Simulation summary

r2SCAN+rVV10 predicts that the reaction AsH3(g) → AsH2* + H* (dissociative adsorption) at facing atoms of two dimer rows (bare Si and bare Si) on clean silicon (001) surface with a 2×1 reconstruction (2.36 nm² simulation cell) (remark: a state with two lone dangling bonds may have a lower, spin-polarized form) has a zero-point correction to the reaction energy (from the separated reactants to the product) of 0.07 eV.
r2SCAN+rVV10 predicts that the etch step F2(g) → 2 F (together on the site's own Si), with the surface's Ge-Si and Si-H parted (the first reaction of F2 near the Si-Ge dimer bond of (*Ge)2(*GeH)SiH) on Si<sub>0.5</sub>Ge<sub>0.5</sub>(100) (2×1) reconstruction with one H on each atom of the dimers (1.22 nm² cell, Ge site starting with one 1.54 Å bond to H and 2.40, 2.41 and 2.44 Å bonds to Si) (remark: one random arrangement of the alloy; other bonds change too) has a zero-point correction to the reaction energy (from the separated reactants to the product) of 0.06 eV.